Simulation summary

When Sn₂Sc₆C(110) surface (space group Fm-3m) (outermost layer half a layer of Sc, subsurface Sc₂Sn₂C) is calculated with DFT (r2SCAN), the tensile surface stress averaged over directions is 1.1 N/m. We ran DFT (r2SCAN) on Cr₂Cu₅O₁₀(010) surface (space group P-1) (outermost layer O (out of CuO), subsurface O (out of CrO), Cr (out of CrO), O, Cu (out of CuO) and O) and found that its tensile surface stress averaged over directions is 0.3 N/m.